DFT results

| Crystal | System | Method | Remark | Result |
|---|---|---|---|---|
| PdSn4 on a β-Ga2O3(001) substrate | - | r2SCAN with HSE06 band edges | this method failed its lab check | Schottky barrier to the conduction band 1.11 eV; Schottky barrier to the valence band 3.08 eV |
| Ba0.8Ta0.2O1.3/GaN interface | - | r2SCAN with hybrid band edges | a learned potential made the glass; this method failed a lab check: barrier for electrons | CBO (Ba0.8Ta0.2O1.3 relative to GaN) 1.407 eV |
| Sb in place of As at the interface of TiN(001) on In0.5Ga0.5As(001) | 1.44×10¹⁴ per cm² | HSE | the Fermi level reaches a band edge; an idealized interface; the same calculation in r2SCAN failed its lab check on Si and Ge | electron Schottky barrier height -0.21 eV; hole Schottky barrier height 0.84 eV |
| 1L TiS3/Cu(111) interface | - | r2SCAN+rVV10 with HSE06 band edges | the sheet didn't stay whole; this method failed a lab check: a barrier's change between two contacts, against spectra | Schottky barrier to the conduction band 0.267 eV; Schottky barrier to the valence band 0.848 eV |